Computed values

Task: estimate the rVV10 result for NiSbSe$_{4}$ [C2/m, No. 12] (at 0.5 GPa).
Answer: calculated E$_{gap}$ 0.0 eV